First-principles data

PBE0-D3(BJ)/SMD//B3LYP-D4 run on attack of aqueous HF2⁻ that breaks the Si–Si bond of the Si cluster model SiF3-SiF3, 3 further explicit waters, etchant at 1 mol/L, associative path (remark: this method missed its lab check; in ωB97M-V/SMD it lies below a neighboring minimum, so is no barrier from that side) finished: ΔG(isolated reactants → TS4 with 2 H transfers) at 25 °C = -47.5 kJ mol⁻¹
PBE0-D3(BJ)/SMD//B3LYP-D4 run on the aqueous cleavage of the Si-N bond of Si(OH)F2-NHSiH3 (a cluster model of silicon nitride) by F⁻ with NH4⁺, 3 further explicit waters, etchant at 1 mol/L, its parts already together, associative path (remark: this method missed its lab check) finished: ΔG(TS4) vs. separated reactants (Si–N cleavage, 25 °C) = 18.7 kJ mol⁻¹, Gibbs free energy change from the separated reactants to the product complex at 25 °C = -26.2 kJ mol⁻¹
PBE0-D3(BJ)/SMD//B3LYP-D4 run on aqueous cleavage of the Si-O bond of SiF-O at a corner of the cube Si8O12, whose other corners bear H (a cluster model of SiO2) by HF2⁻, 3 further explicit waters, etchant at 1 mol/L, associative path (remark: this method missed its lab check) finished: ΔG(TS4) vs. separated reactants (Si–O cleavage, 25 °C) = 37.0 kJ mol⁻¹, Gibbs free energy change from the separated reactants to the product complex at 25 °C = 15.4 kJ mol⁻¹
DLPNO-CCSD(T)/CBS//B3LYP-D4 plus ωB97M-V/SMD solvation run on the aqueous cleavage of the Ge-N bond of GeF3-NH2 (a cluster model of the oxidised surface of a nitride of Ge) by OH⁻, 3 further explicit waters, etchant at 1 mol/L, associative path (remark: this method missed its lab check) finished: ΔG(TS4) vs. separated reactants (Ge–N cleavage, 25 °C) = -77.5 kJ mol⁻¹, Gibbs free energy change from the separated reactants to the product complex at 25 °C = -105.6 kJ mol⁻¹
PBE0-D3(BJ)/SMD//B3LYP-D4 run on Si–N bond cleavage in Si(NH2)2F-NHSiH3 (a silicon nitride cluster model) by HF2⁻ with NH4⁺ in aqueous solution, 3 further explicit waters, etchant at 1 mol/L, its parts already together, associative path (remark: this method missed its lab check) finished: free energy of the H-transfer transition state TS4 relative to the isolated reactants at 25 °C = -44.1 kJ mol⁻¹, ΔG for forming the fourth intermediate, an adduct, from the isolated reactants at 25 °C = -62.6 kJ mol⁻¹, Gibbs free energy of TS5 (H transfer) relative to the separated reactants at 25 °C = -28.1 kJ mol⁻¹, relative free energy ΔG of the adduct IM5 at 25 °C (separated reactants taken as zero) = -52.8 kJ mol⁻¹, relative free energy of TS6 (Si-N scission, 25 °C, isolated reactants = 0) = -24.1 kJ mol⁻¹
ωB97M-V/SMD//B3LYP-D4 run on Hf-O bond-breaking reaction in wet etching of Hf silicate by aqueous H3PO4 (cluster model HfF3-OSi(OH)3), 3 further explicit waters, etchant at 1 mol/L, a path on which the metal first binds the new group (remark: this method missed its lab check; includes the metal's uptake of water; the metal may hold too few waters; forms with a further bridge, which can be much lower, were left out) finished: ΔG(TS4) vs. separated reactants (Hf–O cleavage, 25 °C) = -65.9 kJ mol⁻¹
LC-ωPBE-D3(BJ)/SMD//B3LYP-D4 run on Si-N bond scission by aqueous HF in SiF3-NHSiH3 (a model cluster for Si3N4), 1 further explicit water, etchant at 1 mol/L, associative path (remark: this method missed its lab check; no saddle was found, so a constrained structure stands in for it) finished: ΔG(TS4) vs. separated reactants (Si–N cleavage, 25 °C) = 13.7 kJ mol⁻¹
r2SCAN-D4/SMD//B3LYP-D4 run on hydrolytic Si–N scission mediated by aqueous H3PO4 in a Si(OH)3-NHSi(NH2)3 cluster representing silicon nitride, 3 further explicit waters, etchant at 1 mol/L, associative path (remark: this method missed its lab check) finished: TS4 free energy referenced to the infinitely separated reactants (Si–N bond rupture and H transfer, 25 °C) = 10.3 kJ mol⁻¹, Gibbs free energy change from the separated reactants to the product complex at 25 °C = -55.4 kJ mol⁻¹